Formula; Space group; Case; Functional; Remark; ω_max(Γ) [cm^-1]
PdPtNi₂; P2/m; -; SevenNet-0 (machine-learned potential); without LO-TO splitting; 242
tetragonal LaOCl; P4/nmm; -; PBE; without LO-TO splitting; 448
BP; -; sheet; PBE; without LO-TO splitting; 957
ZnAl2; P-3m1; -3% biaxial strain in the (0001) plane; PBE; "doubtful: the k-mesh, or the interpolation on it, may be too coarse; without LO-TO splitting"; 258
TiSi2-type RuAl₂; -; +2% uniaxial strain along [100]; AM05; without LO-TO splitting; 466
ScBN₂; P3m1; -; PBEsol; without LO-TO splitting; 1065
InGaAlSb3; P3m1; -; MACE-MPA-0 (machine-learned potential); without LO-TO splitting; 287
C; -; sheet; PBEsol; without LO-TO splitting; 1579